Simulation summary

According to PBEsol+DMFT, LiLa2FeO6 (space group #148) (remark: not the ground state) has a maximum PM-phase persistent d-shell moment of 2.831 Bohr magnetons and a maximum equal-time d-shell moment of 3.101 Bohr magnetons.
At the MACE-MPA-0 (machine-learned potential) level, Al substituting for Ti in 1T-TiTe2 (space group P-3m1) (1 in 9) (remark: doubtful: it includes the strain energy of another functional's geometry) shows a substitutional energy of 1.61 eV.
According to PBEsol, a (100) slab of TiPtAuCu (space group #119) (9.7 Å thick film) has a DOS near EF (about ±0.2 eV) of 0.818 states/eV per atom.
According to LDA, a freestanding sheet of PbCN2 (lead cyanamide) (space group #62) (1L nanosheet) has an electron affinity (EA) of 2.39 eV.
According to WC, the (100) surface of NaLi2CrO4 (space group I-42m) (12.5 Å film) has a net magnetic moment μ of 0.12 Bohr magnetons per atom.
According to HSE06, a (001) slab of Sc5TiIn6 (space group #71) (13.3 Å thick film) (remark: doubtful: it includes the strain energy of another functional's geometry) has a surface formation energy of 1.06 J/m2.
According to v2-sregTM, a (110) slab of TiVC (space group #122) (7.3 Å thick film) has a net magnetic moment μ of 0.24 Bohr magnetons per atom.
At the r²SCAN level, Al on the Ga site (4-fold site) in Sr2Ni4Ga3Sn (space group #21) (1/9 substitution) shows a substitutional energy of -0.03 eV.
According to r2SCAN+D3(BJ), Mo on the Si site in SiS2 (silicon disulfide) (space group #14) (1/12 substitution) has an a-axis lattice constant of 6.230 angstrom, a lattice parameter b of 7.783 angstrom, a unit-cell edge length c of 5.906 angstrom, an average bond length at the dopant site (4 nearest neighbors) of 2.297 angstrom and a change in cell volume per atom of 1.175 %.
According to HSE06, a (010) slab of LuBiO4 (space group #15) (10.9 Å thick film) has an avg. NN distance rNN of 2.036 angstrom, a slab thickness d between the centres of the outermost atoms of 10.32 angstrom and a minimum interatomic distance of 1.986 angstrom.
At the r2SCAN+SOC level, In substituting for Ga (next to 2 Co and 3 Ga) in LaCoGa6 (space group P4/mmm) (1 in 24) (remark: doubtful: it includes the strain energy of another functional's geometry) shows a substitutional energy of 0.42 eV.
According to HSEsol+SOC, the (11-20) surface of TaNb2C2 (space group R-3m) (6.3 Å film) has a work function of 3.41 eV.
At the r²SCAN level, a (11-20) slab of Ga3AlAs3Sb (space group #160) (10.2 Å thick film) shows a surface formation energy of 0.65 J/m2.
According to r²SCAN, Mo substituting for V in VPd3 (space group Pm-3m) (25% Mo) has a net magnetic moment of the simulation cell (spin only) of 6.478 Bohr magnetons and a maximum local spin moment of 2.028 Bohr magnetons.
At the HSE06 level, a (110) slab of Hf2VC3 (space group #139) (6.7 Å thick film) shows a work function of 3.58 eV.
According to r²SCAN, BaCa3Al8 (space group #8) has an a-axis lattice constant of 9.954 angstrom, a lattice parameter b of 5.741 angstrom and a unit-cell edge length c of 9.960 angstrom.
According to PBEsol, YAg2GaAl (space group #129) (remark: without LO-TO splitting) has a maximum zone-center phonon frequency (no LO-TO splitting) of 292 cm⁻¹.
At the HSE06 level, a (110) slab of V2Sn (space group #139) (6.9 Å thick film) (remark: doubtful: it includes the strain energy of another functional's geometry) shows a surface formation energy of 1.65 J/m2.
According to r²SCAN, neutral antisite Ti on the Si sublattice in TiPd5Si (space group #123) (calculated in a cell of 28 atoms) has an average displacement of first-nearest-neighbor atoms away from the defect site of 0.052 angstrom and a largest host-atom relaxation distance of 0.055 angstrom.
At the SevenNet-l3i5 (machine-learned potential) level, Sb on the Se site (site 3 of 4) in TiMo3Se8 (space group #25) (1/16 substitution) (remark: doubtful: it includes the strain energy of another functional's geometry) shows a substitutional energy of 1.28 eV.
According to PBEsol, Ba2Ir3RhGa10 (space group #8) has a theoretical bandgap of 0.00 eV.
According to PBEsol, Pd5Ag3 (space group Amm2) has a mean atomic volume of 15.3 Å³/atom.
At the LDA level, a (001) slab of AgAsS (space group #62) (14.8 Å thick film) shows a theoretical bandgap of 0.00 eV.
According to PET-OMAD-S (machine-learned potential), Ca2RuGa3 (space group P63/mmc) has a Voigt–Reuss–Hill shear modulus of 39.76 GPa, a Hill Young's modulus EH of 100.0 GPa, an elastic stiffness constant C11 of 104.2 GPa, an elastic stiffness constant C12 of 36.94 GPa, an elastic stiffness constant C13 of 52.42 GPa and an elastic stiffness constant C33 of 141.9 GPa.
At the HSE06 level, Cl on the S site in MnS (manganese monosulfide) (space group #36) (1/16 substitution) shows a theoretical largest gap near EF of 2.972 eV, a theoretical energy gap between occupied and unoccupied states of 0.097 eV, a net magnetic moment of the simulation cell (spin only) of 1 Bohr magnetons and a maximum local spin moment of 4.311 Bohr magnetons.
According to PBEsol, neutral antisite Gd on the Sr sublattice in Ruddlesden-Popper SrGd2Al2O7 (48-atom simulation cell, with respect to the elemental phases) has a ΔEf of 0.15 eV.
According to r²SCAN, Al substituting for Ga in Ga2Te5 (space group I4/m) (1 in 16) has a substitutional energy of -0.35 eV.
According to PBEsol, Nb2Ir2GaSb (space group #122) has an elastic stiffness constant C44 of 84.34 GPa, an ω_max(Γ) of the simulation cell of 255.7 cm⁻¹, a Poisson's ratio νH in the Hill approximation of 0.328, a polycrystalline P-wave velocity of 5.092 km s⁻¹, a polycrystalline shear wave velocity of 2.575 km s⁻¹ and a Debye temperature ΘD from the average sound velocity of 324.1 K.
According to HSEsol, Zn substituting for Al (6-fold site) in Ti6Al7 (space group R-3m) (1 in 28) has a DOS near EF (about ±0.4 eV) of 0.402 states/eV per atom.
According to LDA, a (101) slab of FeIn2S4 (iron thioindate) (space group #121) (14.8 Å thick film) has a net magnetic moment μ of 0.57 Bohr magnetons per atom.
According to HSEsol, a freestanding sheet of Tl5InS4 (space group #12) (1L nanosheet) has an E_vac − E_VBM of 4.74 eV.
At the HSE06 level, N substituting for O (site 3 of 3) in Y2ZrO5 (space group C2/c) (1 in 20) shows a theoretical largest gap near EF of 2.747 eV, a theoretical energy gap between occupied and unoccupied states of 2.747 eV, a net magnetic moment of the simulation cell (spin only) of 1 Bohr magnetons and a maximum local spin moment of 0.742 Bohr magnetons.